Simulation summary

La₃LuMg₄ (P4/mmm, no. 123) (+2.25% isotropic strain within the (001) plane) was studied in SCAN+rVV10, where its density of states within about 0.2 eV of the Fermi level equals 1.102 states/eV per atom.

GaLaZn (C2/m, no. 12) was studied in HISS+SOC, where its density of states within about 0.2 eV of the Fermi level equals 0.310 states/eV per atom.

Within r2SCAN+D3(BJ)-ATM, Se₂Zr₃ (I4/mmm, no. 139) (at a pressure of 3 GPa) is found to have a density of states within about 0.2 eV of the Fermi level of 0.341 states/eV per atom.

CoTa₅V₄ (P4/mmm, no. 123) (fixed Ta₅Mn₄Co cell) was studied in PBEsol, where its density of states within about 0.2 eV of the Fermi level equals 1.189 states/eV per atom.

Within PBEsol, Mn₂SiV (P4/mmm, no. 123) is found to have a density of states within about 0.2 eV of the Fermi level of 0.830 states/eV per atom, a mean Fermi velocity of 2.390 10⁵ m/s, a spin polarisation near the Fermi level of -48.61 % and a largest spin moment on one atom of 0.523 μB.

Ag₅Li₃ (P4/mmm, no. 123) was studied in v2-sregTM, where its density of states within about 0.2 eV of the Fermi level equals 0.344 states/eV per atom.

Within HSE06, Ca₃CuN₂O (P4/mmm, no. 123) (uniaxial strain ε = +1% along [001]) is found to have a density of states within about 0.2 eV of the Fermi level of 0.385 states/eV per atom, an energy relative to the unstrained cell of 0.954 meV/atom and a uniaxial stress, positive in tension of 2.001 GPa.

Within PBEsol, PdNiSi (P4/nmm) is found to have a density of states within about 0.2 eV of the Fermi level of 0.136 states/eV per atom, a shear modulus (Hill average) of 77.49 GPa, a Young's modulus (Hill average) of 206.9 GPa, an elastic constant C11 of 263.0 GPa, an elastic constant C12 of 187.2 GPa and an elastic constant C13 of 154.8 GPa.

Within rev-vdW-DF2, CrHfN (P4/nmm, no. 129) ([001] axis strained by +2%, remaining dimensions unchanged) is found to have a density of states within about 0.2 eV of the Fermi level of 0.518 states/eV per atom.

Mo₄Ta₃ (R3m, no. 160) was studied in PBEsol, where its density of states within about 0.2 eV of the Fermi level equals 0.514 states/eV per atom and its energy relative to the I4/mmm structure equals 54.20 meV/atom.

Within AM05, AuCuPd₂Sn₄ (P3̄m1, no. 164) is found to have a density of states within about 0.2 eV of the Fermi level of 0.347 states/eV per atom.

Within mBEEF, Al₂Co₄GaMn (Pmmm, no. 47) (remark: doubtful) is found to have a density of states within about 0.2 eV of the Fermi level of 0.380 states/eV per atom, a spin polarisation near the Fermi level of 57.95 % and a largest spin moment on one atom of 3.388 μB.